molybdenum, Sr substitutional (Sr_Mo), with 6.25% strontium / PBEsol / density of states within about 0.4 eV of the Fermi level: 0.640 states/eV per atom
BaCaMnTe3 (Cmcm), Sb substituting for Te (6-fold site), 1 in 18 / r2SCAN (remark: not the ground state) / substitution energy: 1.85 eV
KYRuH6 (F-43m), Sr-on-K substitution (Sr_K), site fraction 1/8 / PBEsol (remark: doubtful: the moment doesn't fit the electron count, so bands are partly filled on this k-mesh) / calculated widest gap near the Fermi level: 2.106 eV / calculated gap between filled and empty levels: 0.000 eV
Ga4BAs3Sb2 (R3m), (11-20) surface plane, 4.0-Å-thick slab / PBEsol / ionization potential: 5.08 eV
HgBiAs (P3m1), neutral Bi-on-As antisite defect (Bi_As), 27-atom supercell, referenced to the pure elements / HSE06 (remark: doubtful: it includes the strain energy of another functional's geometry) / formation energy: 0.07 eV
NaCdSb (P4/nmm), neutral Cd-on-Sb antisite defect (Cd_Sb), supercell size: 24 atoms / PBEsol / calculated gap between filled and empty levels: 0.000 eV
pyrite-type SnO2 (Pa-3), Zn substituting for Sn, 1 in 16 / N12 / substitution energy: 4.78 eV
Bi3Se4 (R-3m), Br substituting for Se (6-fold site), 1 in 16 / r2SCAN+rVV10 / substitution energy: 0.30 eV